DFT results

DFT-PBE run on Mg5CdO6 (space group C2/m), +0.75% biaxial strain in the (001) plane finished: electron effective mass = 0.32 m_e
DFT (LDA) run on LaScBr4Cl2 (space group Pm), +1.5% uniaxial strain along [001] finished: electron effective mass = 1.76 m_e
DFT-PBEsol run on ZnSiN2 (space group R3m) finished: electron effective mass = 0.20 m_e
DFT-r2SCAN run on PbGe2SiO8 (space group Cmm2) finished: electron effective mass = 0.22 m_e